Computed values

diamond cubic silicon (#227), technetium in an interstitial position, charge -1, spin 1, about Td symmetry, nucleus: Si with 4 Si at 2.31 to 2.38 Å and 1 Tc at 2.46 Å, 2.46 Å from the atom with the most spin, mean of 4 alike by r2SCAN on HSE06 geometries (remark: sensitive to the k-mesh; the isotropic part lacks core polarization) => isotropic ²⁹Si hyperfine coupling a -12.9 MHz, axial ²⁹Si hyperfine coupling b (A∥ = a + 2b) 4.55 MHz
amorphous InGaZnO4 (cooled at 270 K/ps), In atom (neighbours O at 2.12, 2.21, 2.22, 2.25 and 2.46 Å; H at 1.79 Å; nearest metal Ga at 3.09 Å; 1.79 Å from the defect) at an O vacancy holding two H (charge 0; as two H on metals; the missing O was bonded to 2 In, 1 Ga and 1 Zn; nearest metals Ga at 1.8 Å, In at 2.2 Å, In at 2.3 Å, Zn at 2.3 Å and In at 3.6 Å) by HSE06 on r2SCAN geometries (remark: such values missed their lab check, which had only other elements; a learned potential made the glass) => quadrupole coupling C_Q of ¹¹⁵In -364 MHz, field-gradient asymmetry η 0.40
asymmetric 27.8° grain boundary (2 -8 7)/(-10 4 1) (Σ13) in fluorite PtAl2 by r2SCAN (remark: may depend on the cell's size) => radius of the largest interstitial hole, to the nearest nucleus 2.61 Å
dissociation of Mn(OH)2⁺ into Mn(OH) and OH⁺ in the gas phase by ωB97M-V//ωB97X-D3(BJ) (remark: not checked against measurements) => dissociation energy at 0 K 8.11 eV
second transition state (TS2) in the mechanism by which HCl cleaves the Ga–N bond of GaCl2(H2O)-NH2 (a cluster representing GaN) in water, 3 further explicit waters, etchant at 1 mol/L, its parts already together, a path on which the metal first binds the new group; at this point: Ga-N breaks and H transfer by ωB97M-V/SMD//B3LYP-D4 => Ga-N Wiberg bond order (bond to the leaving group) 0.13, intrinsic atomic orbital charge on the central Ga 0.90 e, intrinsic atomic orbital charge on the leaving N -0.83 e
a 3-atom Ru cluster on Ru(0001), with a quarter layer of O in hcp hollows (2×2), lowest form found, including any reaction with the surface by PBEsol (remark: the same calculation in r2SCAN+rVV10 missed its lab check; it reacts with the surface, and a lower structure may well be missing) => binding energy per atom against isolated adatoms (positive if bound) 1.49 eV, energy per atom relative to the bulk metal 1.18 eV, binding energy per atom against free atoms (positive if bound) 6.59 eV
gas-phase ion-pair dissociation e⁻ + OsH4 → OsH3⁺ + H⁻ + e⁻ by CCSD(T)//ωB97X-D3(BJ) (remark: not checked against measurements) => thermochemical threshold energy at 0 K 10.67 eV
amorphous In-Ga oxide (In:Ga = 1:2), O atom (neighbours Ga at 1.80 Å (which has 4 O), Ga at 1.83 Å (4 O), In at 2.22 Å (4 O); 3.0 Å from the defect) at an O vacancy (charge 0; the missing O was bonded to 1 In and 3 Ga; nearest metals In at 1.8 Å, Ga at 1.9 Å, Ga at 2.3 Å, Ga at 2.3 Å and Ga at 3.2 Å) by HSE06 on r2SCAN geometries (remark: such values missed their lab check; a learned potential made the glass) => quadrupole coupling C_Q of ¹⁷O 5.09 MHz, field-gradient asymmetry η 0.44
HfAl2O5 in non-crystalline form, reaction Hf-O + H2O → Hf-OH + H-O of one molecule with one Hf-O bond, at one 2.07 Å bond chosen for a low-lying TS, where the attacked Hf has 7 O neighbors and the leaving O has 2 Al and 1 Hf, at 103° and 104° to the bond by r2SCAN on r2SCAN+rVV10 geometries (remark: barely checked against measurements; a learned potential made the glass; other bonds change too; probably about 0.2 eV too low, to judge by coupled cluster on molecules; the search is unsure in glasses with a metal; the attacked bond doesn't fully break) => activation barrier (from the molecule's lowest state beside the bond) 0.41 eV
otherwise adsorbate-free Si(001)-(2×1) capped by one monolayer of Ge, reaction PHC(CH3)3* → PC(CH3)3* + H* (decomposition of an adsorbed fragment; the group's H moves to a surface Ge atom that is three or more bonds from its site, and its P atom bonds to a surface Ge atom that is two bonds from its site) at the two atoms of one dimer (Ge-PHC(CH3)3 and Ge-H), 2.36 nm² simulation cell by r2SCAN+rVV10 (remark: not checked against measurements) => reaction energy 0.18 eV
amorphous indium-zinc oxide (5:1 In:Zn), O atom (bonded to 4 In; 2.80 Å from the defect) at an O vacancy holding two H (charge +2; as one H on metal and a hydroxyl; the missing O was bonded to 3 In; nearest metals In at 2.1 Å, In at 2.1 Å, In at 2.3 Å, In at 3.4 Å and In at 3.6 Å) by LAK on r2SCAN geometries (remark: such values missed their lab check; a learned potential made the glass; includes a lasting rearrangement of the glass) => quadrupole coupling C_Q of ¹⁷O 1.18 MHz
zinc telluride (#216), shifted (110) antiphase boundary, after a lateral shift from the ideal structure by PBEsol on r2SCAN geometries (remark: not checked against measurements) => fault energy 372 mJ/m²
molybdenum (#229), freestanding [100]-oriented nanowire, 0.44 nm in diameter,, 3 atoms/cell, 300 K, I ∥ wire axis by RPBE on rescaled r2SCAN geometries (remark: not checked against measurements; partly reconstructed from the ideal cut; very sensitive to the Fermi level) => ballistic conductance 1.20 G₀, ballistic conductance per cross-sectional area 0.616 ×10¹⁵ S/m², ratio to the bulk's ballistic conductance per area 0.494, ratio to the bulk's conductivity (at the same constant relaxation time) 0.221, share of the ballistic conductance in the majority spin channel 48 %
amorphous indium-zinc oxide (1:1 In:Zn), Zn atom (bonded to 4 O; to 5 O without the defect; 3.59 Å from the defect) at interstitial H (charge -1; as a hydroxyl; nearest metals Zn at 2.4 Å, Zn at 2.4 Å, Zn at 2.5 Å, In at 2.7 Å and In at 3.0 Å) by HSE06 on r2SCAN geometries (remark: such values missed their lab check; a learned potential made the glass; it may ionize in a larger cell; metals trap two of the electrons, and in HSE06 such forms are almost never as stable as charge +1; the sign means little, as η is near 1) => quadrupole coupling C_Q of ⁶⁷Zn -21.0 MHz
amorphous SiO2 with 4.1 OH per nm², methoxo(methyl)bis(methylcyclopentadienyl)hafnium adsorbed on a full inhibitor layer of butylphosphonic acid (bound by BuPO3H2 + OH* → PC4H10O3* + H2O; 3.4 per nm²), 1.45 nm² cell by transition-state theory on HSE06-D3(BJ)//r2SCAN+rVV10 (remark: not checked against measurements; one patch of a glass that a learned potential made; the slab has a lower form; with estimated vibrations) => Arrhenius activation energy of molecular desorption (250 °C) 0.82 eV, log10 of the rate constant of molecular desorption in s⁻¹ (150 °C) 8.9, log10 of the rate constant of molecular desorption in s⁻¹ (250 °C) 10.8, log10 of the rate constant of molecular desorption in s⁻¹ (350 °C) 12.1
cubic gallium phosphide, gold-on-gallium substitution, N↑ − N↓ equivalent to 3 μB at q = +1 and 2 μB at q = 0 by HSE06 + one-dimensional multiphonon theory (remark: the spin is unsure; such values missed their lab check badly, and real capture can be far faster) => direct multiphonon capture cross-section at 300 K (hole capture at charge 0) 1.3e-14 cm², direct multiphonon capture cross-section at 150 K (hole capture at charge 0) 1.9e-14 cm², direct multiphonon capture cross-section at 450 K (hole capture at charge 0) 1e-14 cm², direct multiphonon capture coefficient at 300 K (hole capture at charge 0) 1.9e-07 cm³/s, activation energy of the capture cross-section near 300 K (hole capture at charge 0) -0.02 eV